At the TPSS level, a neutral As vacancy (V_As) (next to 4 B) in InB5P3As3 (Cm) (supercell of 36 atoms) shows a DOS near E_F (about ±0.4 eV) of 0.169 states/eV per atom.
According to DFT-HSE06, Br at the S position (Br_S) (next to 1 Ag and 3 Ni) in nickel silver sulfide (Ni6AgS8) (R-3) (1/16 substitution) has a DOS near E_F (about ±0.4 eV) of 0.358 states/eV per atom.
At the HISS level, a neutral In vacancy in La3Pt2NiIn3 (P31m) (27-atom cell) (remark: doubtful: the average over energy may be far from the value at the Fermi level itself, and can even change the other way) shows a DOS near E_F (about ±0.4 eV) of 0.529 states/eV per atom.
According to MVS, Sr2Pd3Ge (R-3m) has a DOS near E_F (about ±0.4 eV) of 0.399 states/eV per atom.
According to HISS, Ag substituting for Pt (next to 4 Mg and 8 Pt) in MgPt3 (Cmmm) (4.17% Ag) has a DOS near E_F (about ±0.4 eV) of 0.451 states/eV per atom.
At the DFT-r2SCAN level, Nb8AsP7 (Amm2) shows a DOS near E_F (about ±0.4 eV) of 0.242 states/eV per atom.
At the AM05 level, a neutral W vacancy (V_W) (site 1 of 3) in tungsten molybdenum oxide (W3MoO8) (Cm) (supercell of 36 atoms) shows a DOS near E_F (about ±0.4 eV) of 0.274 states/eV per atom.
According to DFT-PBEsol, a neutral Mo-on-Rh antisite (Mo_Rh) (site 2 of 3) in Mo-Rh-Co compound Mo2Rh5Co (Amm2) (supercell of 32 atoms) has a DOS near E_F (about ±0.4 eV) of 0.809 states/eV per atom.
According to optB88-vdW, Sc at the W position (Sc_W) (next to 2 S and 4 Se) in W3ReSSe7 (P1) (1/6 substitution) has a DOS near E_F (about ±0.4 eV) of 0.411 states/eV per atom.
According to DFT-PBEsol, a neutral Al vacancy (V_Al) (site 2 of 3) in Co-Pt-Ni-Al compound CoPtNi3Al3 (Pm) (supercell of 24 atoms) has a DOS near E_F (about ±0.4 eV) of 0.740 states/eV per atom.
According to DFT-r2SCAN, Cu at the Co position (Cu_Co) (site 3 of 3) in Co-Pd compound Co5Pd (P4/mmm) (20% Cu-doped) has a DOS near E_F (about ±0.4 eV) of 0.753 states/eV per atom, a spin polarization near the Fermi level of -63.21 %, a total spin magnetic moment of the cell of 7.54 μ_B and a maximum atom-resolved spin moment of 1.931 μ_B.
At the DFT-PBEsol level, a neutral Zn vacancy (V_Zn) (next to 3 Zn) in Y-Pt-Zn compound Y2PtZn3 (Pmm2) (supercell of 24 atoms) shows a DOS near E_F (about ±0.4 eV) of 0.671 states/eV per atom.
According to DFT-HSE06, a neutral Hf vacancy (V_Hf) (site 1 of 3) in hafnium niobium molybdenum nitride (Hf3NbMo2N6) (R3) (supercell of 48 atoms) has a DOS near E_F (about ±0.4 eV) of 0.263 states/eV per atom.
At the SOGGA11 level, TiMoSe3Te (P3m1) shows a DOS near E_F (about ±0.4 eV) of 0.358 states/eV per atom.
According to WC, Pb at the As position (Pb_As) in SrFe2PAs (I4mm) (1/5 substitution) has a DOS near E_F (about ±0.4 eV) of 0.752 states/eV per atom.
At the DFT (LDA) level, a neutral S vacancy (V_S) (site 5 of 5) in TaW3S5Se3 (Pm) (supercell of 24 atoms) (remark: doubtful: the average over energy may be far from the value at the Fermi level itself, and can even change the other way) shows a DOS near E_F (about ±0.4 eV) of 0.161 states/eV per atom.
According to DFT-HSE06, the Zr-Ni compound Zr8Ni (I4/mmm) has a DOS near E_F (about ±0.4 eV) of 1.122 states/eV per atom.
At the DFT-HSE06 level, Sn substituting for Sb (site 1 of 3) in Al2AsSb (Cm) (1 in 8) shows a DOS near E_F (about ±0.4 eV) of 0.252 states/eV per atom.
According to EV93, a neutral O vacancy (Vac_O) (1-fold site) in barium scandium vanadium oxide (BaScV2O8) (P-3m1) (supercell of 36 atoms) has a DOS near E_F (about ±0.4 eV) of 0.482 states/eV per atom, a spin polarization near the Fermi level of -11.71 %, a total spin magnetic moment of the cell of 0.750 μ_B and a maximum atom-resolved spin moment of 0.119 μ_B.
According to DFT-r2SCAN, Zn at the Fe position (Zn_Fe) (site 2 of 3) in Fe-Co-Ni compound Fe5CoNi4 (P4/mmm) (10% Zn-doped) has a DOS near E_F (about ±0.4 eV) of 0.630 states/eV per atom, a spin polarization near the Fermi level of -56.61 %, a total spin magnetic moment of the cell of 34.31 μ_B and a maximum atom-resolved spin moment of 2.984 μ_B.
According to DFT-r2SCAN, Bi at the Se position (Bi_Se) in silver indium selenide (AgInSe2) (R-3m) (7.14% Bi-doped) has a DOS near E_F (about ±0.4 eV) of 0.313 states/eV per atom.
According to r²SCAN+SOC, the Hf-Cu-Zn compound Hf4CuZn3 (P4/mmm) has a DOS near E_F (about ±0.4 eV) of 0.685 states/eV per atom.
At the DFT-PBEsol level, Hf3ZnO (Cmcm) shows a DOS near E_F (about ±0.4 eV) of 0.607 states/eV per atom, a Hill-averaged shear modulus G_H of 85.23 GPa, a Hill-averaged Young's modulus of 217.2 GPa, a highest Gamma-point phonon wavenumber of the calculated cell of 452.3 cm^-1, a Poisson's ratio (Voigt–Reuss–Hill average) of 0.274 and a longitudinal acoustic velocity (polycrystalline average) of 4.609 km s⁻¹.
According to DFT (LDA), In at the Ge position (In_Ge) in Ti4GeN3 (P63/mmc) (25% In-doped) has a DOS near E_F (about ±0.4 eV) of 0.430 states/eV per atom.